When Pr3Ga3Ge2O10S3 (P-62c) is calculated with SCAN, the volume is 15.5 Å³/atom.